When the reaction ZrCl3* → ZrCl2* + Cl* on Al-terminated D023-ZrAl3(110) is calculated with optB88-vdW//rev-vdW-DF2 (remark: this method puts whole depositions too far uphill), the reaction energy with each species adsorbed separately is -0.16 eV.
When MoF6 adsorbed on monolayer WS2 (freestanding) (associative (non-dissociative) adsorption at 0.72 nm⁻²) is calculated with r²SCAN+rVV10 (remark: the gap nearly closes, so it's sensitive to the cell and method), the Bader charge on the adsorbate (net, positive for electron loss) is -0.13 e and the ΔE_vac on adsorption is 0.26 eV.
When a complex of a Ga vacancy and 3 added H near the a-SiO2/a-InGaZnO4 interface (z = 2.6 Å into amorphous InGaZnO4, with z = 0 at interface 1) is calculated with r2SCAN (remark: one site in one model; includes a wider rearrangement of the stack; not checked against measurements), the binding energy relative to 3 separated H interstitials 6.0 Å deep in amorphous InGaZnO4 (positive for binding), with the Fermi level at the a-InGaZnO4 midgap is 1.99 eV and the binding energy (positive if bound) relative to 3 separate atoms of interstitial H 6.0 Å into the amorphous InGaZnO4, Fermi level at the CBM of amorphous InGaZnO4 is 1.99 eV.
We ran HSE06 on r²SCAN geometries on an In atom (bonded to 5 O; 3.90 Å from the defect) at interstitial H (charge +1; as a hydroxyl; nearest metals Zn at 2.3 Å, In at 2.6 Å, In at 2.7 Å, In at 2.8 Å and In at 3.0 Å) in amorphous In-Zn-O with In:Zn = 2:1 (remark: such values missed their lab check, which had only other elements; a learned potential made the glass) and found that its ¹¹⁵In NMR quadrupolar coupling parameter C_Q is 212 MHz.
We ran r²SCAN+rVV10 on a lone Zn adatom at a square-microfaceted A step on Ru(0001) (remark: the slab's magnetism may be an artefact) and found that its energy change for attachment to the step from the lower terrace, relative to the terrace site is -0.894 eV.
When the reactant complex (RC) of the protolysis ZrCl4(g) + CH3SH(g) → Zr(CH3S)Cl3(g) + HCl(g) (singlet spin state) is calculated with PBE0-D3(BJ)//ωB97X-D3(BJ) (remark: not checked against measurements), the enthalpy change from the free reactants at 298 K is -58.0 kJ mol⁻¹.
We ran HSE06 on r²SCAN+rVV10 geometries on polar orthorhombic (Pca21) ZrO2 with V on 6.25% of the cation sites and N on 3.12% of the anion sites (zero external stress, random alloy modelled by one Zr30V2O62N2 SQS) (remark: not checked against measurements) and found that its computed bandgap (counting any defect levels) is 3.74 eV.
When a nearest-neighbor C_O–Ge_Al pair in alpha-Al2O3 (charge +1, spin 1, about C1 symmetry, nucleus: Al with 5 O at 1.84 to 1.97 Å and 1 C at 1.98 Å, 1.98 Å from the atom with the most spin) is calculated with PBEsol on HSE06 geometries (remark: the isotropic part lacks core polarization), the a_iso(²⁷Al) is 16.5 MHz and the ²⁷Al dipolar hyperfine coupling b (A∥ = a_iso + 2b) is 4.82 MHz.
We ran transition-state theory with Eckart tunneling on CCSD(T)//ωB97X-D3(BJ) on the homogeneous gas-phase protolytic reaction between Ta(NH2)2I3 and NH3 producing Ta(NH2)3I2 and HI (remark: the same calculation in ωB97M-V missed its lab check on rates; its basis overbinds saddles with such heavy atoms, so the barrier is probably too low) and found that its common logarithm of the high-pressure limiting rate coefficient in cm³ molecule⁻¹ s⁻¹ at 100 °C is -17.7, its common logarithm of the high-pressure limiting rate coefficient in cm³ molecule⁻¹ s⁻¹ at 200 °C is -16.8, its common logarithm of the high-pressure limiting rate coefficient in cm³ molecule⁻¹ s⁻¹ at 300 °C is -16.2 and its common logarithm of the high-pressure limiting rate coefficient in cm³ molecule⁻¹ s⁻¹ at 400 °C is -15.8.
When a nearest-neighbor F_O–Ti_Zr pair in monoclinic ZrO2 (charge 0, spin 1/2, on the O site with 3 Zr at a mean 2.09 Å, about C1 symmetry, nucleus: Zr with 7 O at 2.06 to 2.29 Å, 3.38 Å from the atom with the most spin) is calculated with HSE06 (remark: not checked against measurements), the quadrupolar coupling constant of ⁹¹Zr is -21.0 MHz and the quadrupolar asymmetry parameter ηQ is 0.38.
We ran r²SCAN+rVV10//rev-vdW-DF2 on the reaction Ir(hfac)(CO)2* → Ir(CF3C(O)CC(CF3)O)(CO)2* + H* on Ir(211) precovered with 5.5 H per nm² (1.82 nm² cell, hfac: hexafluoroacetylacetonate) (remark: the same calculation in rev-vdW-DF2 missed its lab check on clean surfaces' barriers) and found that its activation barrier relative to the adsorbed reactant is 1.36 eV, its energy of the activated complex relative to the reactant in the gas phase is -2.36 eV and its ΔEa,app (covered − clean), with gas-phase reference states is 1.09 eV.
We ran r²SCAN on r²SCAN+rVV10 geometries on a C atom (bonded to 3 H and C; one of 4 alike) of intact adsorbed Hf(OEt)4 on a-SiO2 (4.1 OH/nm²) (surface coverage 0.34 nm⁻²) (remark: one small patch, and a learned potential made the glass; the surface is metastable, as it has a lower form; at best metastable, as a reacted form is lower) and found that its ground-state partial charge on C from Bader analysis is 0.06 e, its Bader charge on C in the core-hole state, including the charge of the hole is -1.10 e, its adsorbate Bader electron gain in the core-hole state (overstates charge transfer) is 0.05 and its initial-state ΔBE(C 1s) range across like atoms (max − min) is 0.19 eV.
We ran HSE06 on a nearest-neighbor Ti_Hf–V_Si pair in HfSiO4 (No. 141) (charge -1, spin 1/2, about C2v symmetry, nucleus: Ti with 6 O at 1.75 to 2.37 Å, part of the defect, 3.43 Å from the atom with the most spin) (remark: transition-metal guests' couplings missed their lab check) and found that its smallest-magnitude principal value of the ⁴⁷Ti hyperfine tensor is 0.09 MHz, its intermediate-magnitude principal value of the ⁴⁷Ti hyperfine tensor is 0.11 MHz, its ⁴⁷Ti hyperfine matrix eigenvalue with the largest absolute value is -0.13 MHz and its core-polarization contribution to the ⁴⁷Ti isotropic hyperfine coupling is 0.01 MHz.
We ran HSE06 (partly with r²SCAN force constants) + T-matrix and Boltzmann transport on the As_Zn defect in ZnSe (defects of charge +1 at 1 × 10²⁰ cm⁻³, no scattering by free electrons or holes) (remark: the same calculation in r2SCAN missed its lab check on dopants that give free carriers; the defect's scattering is probably a little low; from a small supercell, whose images affect the defect strongly) and found that its κ_lat(200 K) is 13.6 W m-1 K-1, its κ_lat(400 K) is 7.86 W m-1 K-1 and its κ_lat(600 K) is 5.39 W m-1 K-1.
We ran transition-state theory on r²SCAN+rVV10 on the reaction Si-Si + HBr → Si-Br + H-Si of one molecule with one Si-Si bond in Si40O70 model of amorphous SiOₓ with x = 1.75 (breaking one 2.37 Å bond picked to give a low-energy transition state, where the target Si bonds to 3 O and 1 Si and the outgoing Si to 3 O and 1 Si, making angles of 107°, 110° and 112° with the bond being broken) (remark: not checked against measurements; the glass is a bond-switching model; other bonds change too; no tunnelling or back reaction) and found that its log₁₀(k0/s⁻¹) at 900 °C, with the zero-point term absorbed into the prefactor k0 is 12.6.
We ran HISS on Hg on Ga's site in zinc-blende GaP (F-43m) (net spin 1 μB at charge 0 and 0 μB at charge -1) and found that its configuration-coordinate difference ΔQ between the q = 0 and q = -1 equilibrium geometries is 2.04 amu^½ Å and its largest atom displacement on changing charge state, 0/-1 is 0.11 Å.
When the nonpolar Pbcn phase of ZrO2 with 3.12% cation-site Sc and 1.56% anion-site Cl substitution (zero external stress, random alloy modelled by one Zr31ScO63Cl SQS) is calculated with r²SCAN+rVV10 (remark: not checked against measurements), the energy relative to the polar orthorhombic Pca2_1 phase is 104.3 meV per formula unit.
We ran RPBE//rev-vdW-DF2 on the reaction IrCl* → Ir* + Cl* on Al/Ir-terminated IrAl(110) precovered with 3.9 I per nm² (lateral cell area: 1.02 nm²) and found that its activation barrier relative to the adsorbed reactant is 0.55 eV, its activation barrier for the back reaction starting from separately adsorbed products is 0.26 eV and its ΔEa,app (covered − clean), with gas-phase reference states is 0.47 eV.
We ran r2SCAN on zinc at the Σ3 (112)[1-10] symmetric tilt grain boundary in fcc rhodium (most energetically favourable site, 1 impurity atom per 0.71 nm²) and found that its shortest Zn–Rh interatomic distance involving the solute is 2.58 Å, its Bader partial charge of the Zn impurity atom is 0.47 e and its volume of the Voronoi polyhedron around the Zn solute is 13.8 Å^3.
We ran r²SCAN on r²SCAN+rVV10 geometries on a C atom (in C4H10N; bonded to 2 H, N and C; one of 2 alike) of the adsorbed product of the step SiH2(NEt2)2 → SiH2(NEt2)* + NEt2* on clean m-HfO2(-111) (surface coverage 0.76 nm⁻²) (remark: the product may have lower forms) and found that its ground-state partial charge on C from Bader analysis is 0.38 e, its Bader charge on C in the core-hole state, including the charge of the hole is -0.74 e, its adsorbate Bader electron gain in the core-hole state (overstates charge transfer) is 0.19 and its initial-state ΔBE(C 1s) range across like atoms (max − min) is 0.19 eV.
We ran r²SCAN+rVV10 on bare tetragonal SrTiO3(001), TiO2-ended, after 0.8 O per nm² were each replaced by 2 F (A = 1.21 nm² per surface cell) (remark: from a provisional projection) and found that its mean ICOHP of the intact Ti–O back bonds before modification, for surface Ti bonded to 1 F of the added atoms is -4.63 eV and its average Ti-O back-bond ICOHP after surface modification (unbroken bonds, surface Ti with 1 added F) is -5.57 eV.
When a Ga vacancy near the SiO2/Al0.25Ga0.75N interface, polar faces (Al0.25Ga0.75N side of interface 2, the N-face (000-1) of Al0.25Ga0.75N facing SiO2, 3.9 Å in, 4 N neighbours) is calculated with HSE06 (remark: one site in one model; this method missed its lab check), the trap energy ET − EV for the 0/-1 transition, with respect to the Al0.25Ga0.75N valence band is 1.48 eV, the thermodynamic transition level (0/-1), energy below the conduction band edge of Al0.25Ga0.75N is 2.24 eV, the thermodynamic transition level ε(0/-1) relative to the valence band maximum of amorphous SiO2 is 2.41 eV and the E_CBM(a-SiO2) − ε(0/-1) is 5.06 eV.
When O on As's site next to Si on Ga's site in zinc-blende GaAs (F-43m) (charge +1, spin 1/2, about C1 symmetry, nucleus: Ga with 3 As at 2.40 to 2.42 Å, 4.14 Å from the atom with the most spin) is calculated with PBEsol on HSE06 geometries (remark: this charge is never the stable one; the isotropic part lacks core polarization), the gallium-69 contact hyperfine constant is 55.8 MHz and the ⁶⁹Ga anisotropic hyperfine parameter b (A∥ = a + 2b) is 20.2 MHz.
When the reaction MoCp2Cl2* + H* → MoCp2Cl* + HCl* on Mo(110) precovered with 11.4 H per nm² (lateral cell area: 1.75 nm²) is calculated with rev-vdW-DF2 (remark: this method missed its lab check on clean surfaces' barriers; an adsorbed state may be short-lived; a lower path, on which other bonds change too, may exist; only an estimate, as no saddle converged), the reaction barrier referenced to the separately adsorbed reactants is 3.15 eV.
We ran PW6B95-D3(BJ)//ωB97X-D3(BJ) on the gas-phase protolysis SiH(N(CH3)2)3 + CH3OH → SiH(N(CH3)2)2(OCH3) + HN(CH3)2 and found that its ΔrH(298 K) is -49.7 kJ mol⁻¹.
When the Sb_B defect in cubic BAs (No. 216) (overall spin moment 1 μB when the defect charge is +1, 0 μB when it is 0) is calculated with DD-r²SCAN, the configuration-coordinate difference ΔQ between the q = +1 and q = 0 equilibrium geometries is 4.91 amu^½ Å and the largest atom displacement on changing charge state, +1/0 is 0.42 Å.
When interstitial hydrogen in amorphous indium zinc oxide (In:Zn = 1:5) (averaged across sites) is calculated with DD-PBE0 + transition-state theory with r²SCAN prefactors (remark: a learned potential made the glass; not checked against measurements; only 8 of 24 sites gave a value; a larger cell would probably lower r2SCAN's barrier at most sites), the lg(k/s⁻¹) at 100 °C of the lowest-barrier reaction turning metal-bound H into hydroxyl, q = -1 is -0.6.
When a vanadium dopant on a Ti site in rutile (TiO2) (charge -1, spin 1, about D2h symmetry, nucleus: V with 6 O at 2.00 to 2.01 Å, part of the defect and with the most spin) is calculated with r²SCAN on HSE06 geometries (remark: not checked against measurements), the ⁵¹V nuclear quadrupole coupling constant (NQCC) is 6.65 MHz.
When an O vacancy close to the o-Hf0.5Zr0.5O2(100)/a-Al2O3 heterointerface (0.8 Å into the orthorhombic Hf0.5Zr0.5O2 from interface 1, total charge 0, reaction: the O vacancy + H2 → 2 H on its cations) is calculated with HSE06 + transition-state theory with a kT/h prefactor (remark: one path at one site in one model; the bonds that change differ from those named; a carrier stays in the bands, so the reacting atoms have another charge; not checked against measurements), the zero-point-corrected log10 of the reverse reaction rate in s⁻¹ at 125 °C is 6.4 and the zero-point-corrected log10 of the reverse reaction rate in s⁻¹ at 400 °C is 9.3.
When a 4-atom Co cluster on bare α-MoO3(010) (lowest flat-lying form) is calculated with r²SCAN+rVV10 (remark: may include a change of the surface itself; an atom lies within the surface; the flat form isn't level), the shortest intracluster Co–Co distance is 2.35 Å, the shortest interatomic distance to O in the surface is 1.81 Å, the total Bader charge of the cluster is 3.60 e, the total Hirshfeld spin moment of the cluster is 6.7 μB and the E_adh (vs. isolated cluster at its as-adsorbed geometry, positive if bound) is 10.70 eV.
When the Ca_Ba defect in tetragonal perovskite BaTiO3 (under the most favourable growth conditions for the dopant, Δμ_Ca = -5.34 eV and Δμ_Ba = -5.14 eV relative to the elemental phases) is calculated with r²SCAN with HSE06 band edges (remark: the perfect host is probably unstable at 0 K; not checked against measurements), the formation energy at the VBM for charge state +2 is -0.43 eV, the formation energy at the VBM for charge state 0 is 0.44 eV and the formation energy ΔEf with the Fermi level at the center of the bandgap is 0.44 eV.
We ran RPBE//rev-vdW-DF2 on adsorbed Si3H8 splitting into adsorbed SiH3SiH2 and adsorbed SiH3 on the Si-terminated (110) facet of Mo3Si, precovered with 3.7 N(CH3)2 nm⁻² (lateral cell area: 1.35 nm²) (remark: the layer rearranges into a higher form than its reference, and a lower one may exist; the search may have missed a lower arrangement of the layer) and found that its energy of the activated complex relative to the reactant in the gas phase is 0.22 eV and its ΔEa,app (covered − clean), with gas-phase reference states is 0.77 eV.